When the Si-terminated fluorite NiSi2(111) / one sheet of graphene / Si-terminated fluorite NiSi2(111) junction (listed from the bottom up, matched at 3:7:3 surface cells, strained by up to 0.7%, each crystal's close-packed rows turned from the last one's by 11° then 11°, the two leads aligned, taking the sheet's zigzag rows) is calculated with r2SCAN+rVV10 (remark: an idealized interface), the interlayer spacing (between the lower NiSi2 and the graphene) is 3.37 Å and the shortest Si-C distance (between the lower NiSi2 and the graphene) is 3.39 Å.
When the C54 TiSi2(001) / 4 atomic planes of bcc Ta(110) / C54 TiSi2(001) junction (in bottom-up order, commensurate supercell of 4:10:4 surface cells, at most 1.2% strain, close-packed directions of adjacent crystals misoriented by 4° then 4°, a shortest and c longest) is calculated with r2SCAN (remark: an idealized interface), the interlayer spacing (between the Ta and the upper TiSi2) is 2.23 Å, the shortest Ta–Si bond length across the Ta/top TiSi2 interface is 2.62 Å and the shortest Ta–Ti bond length across the Ta/top TiSi2 interface is 2.76 Å.
We ran r2SCAN on the fcc Rh(111)–fcc Rh(111) contact with a bcc Ta(110) interlayer 4 monolayers thick (layers given from bottom to top, coincidence supercell of 11:9:11 surface cells, strain ≤ 0.4%, close-packed directions rotated by 5° then 5° from one crystal to the next, both leads in the same orientation) (remark: an idealized interface) and found that its layer spacing where the lower rhodium meets the tantalum is 2.21 Å and its shortest Rh–Ta distance across the interface between the lower Rh and the Ta layer is 2.58 Å.
We ran r2SCAN on the hcp Ru(0001) / 4 atomic planes of fcc Rh(111) / hcp Ru(0001) junction (listed from the bottom up, strained by up to 0.4%, close-packed rows parallel) (remark: an idealized interface) and found that its interlayer spacing at the Rh/top Ru interface is 2.16 Å and its smallest Rh–Ru nearest-neighbor distance at the interface with the upper Ru is 2.66 Å.
We ran r2SCAN on the fcc Ir(111)/CsCl-type IrAl(110) interface (stacking listed from the bottom, 15:8 coincidence supercell, up to 1.9% strain, close-packed rows aligned) (remark: an idealized interface) and found that its d_int between the lower Ir and the upper IrAl is 2.25 Å, its shortest Ir–Al bond across the interface of lower Ir and upper IrAl is 2.54 Å and its shortest Ir-Ir distance (between the lower Ir and the upper IrAl) is 2.68 Å.
When the fcc Ir(111) / L12 Al3Sc(111) junction (lower crystal first, 13:3 ratio of surface cells, max. strain 1.1%, 16° between close-packed directions of adjacent crystals) is calculated with r2SCAN (remark: an idealized interface), the d_int between the lower Ir and the upper Al3Sc is 2.18 Å, the shortest Ir–Al bond across the interface of lower Ir and upper Al3Sc is 2.42 Å and the shortest Ir–Sc bond across the interface of lower Ir and upper Al3Sc is 2.55 Å.
We ran r2SCAN on the fcc Rh(111) / 4 atomic planes of Mo2N (fcc metal with ordered N in half of its octahedral holes)(001) / fcc Rh(111) junction (listed from the bottom up, matched at 15:5:15 surface cells, strained by up to 2.5%, each crystal's close-packed rows turned from the last one's by 4° then 4°, the two leads twinned) (remark: an idealized interface) and found that its interface spacing between the bottom Rh and Mo2N is 2.29 Å, its shortest Rh-N distance across the bottom Mo2N/Rh interface is 2.18 Å and its shortest Rh-Mo distance across the bottom Mo2N/Rh interface is 2.43 Å.
When the fcc Rh(001) / 4 atomic planes of rock-salt TiN(001) / fcc Rh(001) junction (stack listed bottom to top, 5:4:5 surface unit cells, maximum strain 0.3%, twist between close-packed rows of successive crystals 27° then 27°) is calculated with r2SCAN (remark: an idealized interface), the interface spacing between the bottom Rh and TiN is 2.27 Å, the shortest Rh-N distance across the bottom TiN/Rh interface is 2.14 Å and the shortest Rh-Ti distance across the bottom TiN/Rh interface is 2.47 Å.
When the fcc Ir(111) / MnP-type NiSi(010) junction (listed from the bottom up, matched at 13:3 surface cells, strained by up to 2.6%, each crystal's close-packed rows turned from the last one's by 3°) is calculated with r2SCAN (remark: an idealized interface), the d_int between the lower Ir and the upper NiSi is 2.04 Å, the shortest Ir–Si bond across the interface of lower Ir and upper NiSi is 2.29 Å and the shortest Ir–Ni bond across the interface of lower Ir and upper NiSi is 2.48 Å.
We ran r2SCAN on the bcc Mo/fcc Ir heterointerface with Mo(110) ∥ Ir(111) as the contact planes (lower crystal first, 11:12 ratio of surface cells, max. strain 1.8%, 13° between close-packed directions of adjacent crystals) (remark: an idealized interface) and found that its interlayer distance between the lower Mo and the upper Ir is 2.29 Å and its shortest Mo–Ir bond length at the Mo(bottom)/Ir(top) interface is 2.48 Å.
When the N-terminated rock-salt TiN(111) / C54 TiSi2(001) junction (order: bottom to top, matched surface cells: 7:3, maximum strain: 2.3%, rotation of close-packed rows from the preceding crystal's: 18°, axis convention: a < b < c) is calculated with r2SCAN (remark: an idealized interface; a lower structure may exist), the interlayer spacing (between the lower TiN and the upper TiSi2) is 1.38 Å, the minimum distance between N in the bottom TiN layer and Si in the top TiSi2 layer is 1.72 Å, the minimum distance between N in the bottom TiN layer and Ti in the top TiSi2 layer is 2.00 Å, the minimum distance between Ti in the bottom TiN layer and Si in the top TiSi2 layer is 2.65 Å and the shortest Ti-Ti distance (between the lower TiN and the upper TiSi2) is 2.82 Å.
We ran r2SCAN on 15 atomic layers of Ta-terminated rocksalt TaN(111) between CsCl-type NiAl(110) leads (stack listed bottom to top, 8:11:8 surface unit cells, maximum strain 2.4%, twist between close-packed rows of successive crystals 8° then 8°) (remark: an idealized interface; a layer is distorted or partly rebuilt; a lower structure may exist) and found that its interface distance d_int between TaN and the bottom NiAl is 2.28 Å, its shortest Al-N contact at the bottom TaN-on-NiAl interface is 3.56 Å, its shortest Al-Ta contact at the bottom TaN-on-NiAl interface is 2.64 Å, its shortest Ni-N contact at the bottom TaN-on-NiAl interface is 3.44 Å and its shortest Ni-Ta contact at the bottom TaN-on-NiAl interface is 2.48 Å.
We ran r2SCAN on the fcc Cu(111) / 1 atomic plane of hcp Ru(0001) / fcc Cu(111) junction (listed from the bottom up, coherent, strained by up to 6.5%, close-packed rows parallel, the two leads aligned) (remark: an idealized interface) and found that its layer spacing where the lower copper meets the ruthenium is 2.21 Å and its shortest Cu–Ru distance across the interface between the lower Cu and the Ru layer is 2.64 Å.
When the Si-terminated fluorite NiSi2(111) / 7 atomic planes of Ti-terminated rock-salt TiN(111) / Si-terminated fluorite NiSi2(111) junction (stack listed bottom to top, 7:12:7 surface unit cells, maximum strain 1.9%, twist between close-packed rows of successive crystals 11° then 11°, leads twinned) is calculated with r2SCAN (remark: an idealized interface), the interlayer spacing at the TiN/top NiSi2 interface is 2.11 Å, the shortest N-Si contact at the top NiSi2-on-TiN interface is 3.27 Å, the shortest N-Ni contact at the top NiSi2-on-TiN interface is 3.84 Å, the shortest Ti-Si contact at the top NiSi2-on-TiN interface is 2.39 Å and the shortest Ti-Ni contact at the top NiSi2-on-TiN interface is 2.93 Å.
When the bcc Mo(001) / Al-terminated θ-CuAl2(001) junction (lower crystal first, 4:1 ratio of surface cells, max. strain 2.5%, 45° between close-packed directions of adjacent crystals) is calculated with r2SCAN (remark: an idealized interface), the d_int between the lower Mo and the upper CuAl2 is 1.62 Å, the shortest Mo–Al bond across the interface of lower Mo and upper CuAl2 is 2.68 Å and the shortest Mo–Cu bond across the interface of lower Mo and upper CuAl2 is 2.95 Å.
When the hcp Ru(0001) / Sc-terminated C15 Al2Sc(111) junction (stacking listed from the bottom, 4:1 coincidence supercell, up to 0.6% strain, close-packed rows aligned) is calculated with r2SCAN (remark: an idealized interface), the d_int between the lower Ru and the upper Al2Sc is 0.80 Å, the shortest Ru–Al bond across the interface of lower Ru and upper Al2Sc is 2.53 Å and the shortest Ru–Sc bond across the interface of lower Ru and upper Al2Sc is 2.80 Å.